crystal & symmetry & system & functional & remark & relative energy vs. the I4mm polymorph [meV atom⁻¹] \\
\hline
Pb2ZrTiO6 & P4mm & - & LDA & doubtful: it includes the strain energy of another functional's geometry & -4.39 \\
SnP & P63/mmc, no. 194 & starting model isostructural with NiAs & r2SCAN & doubtful: it includes the strain energy of another functional's geometry & 79.52 \\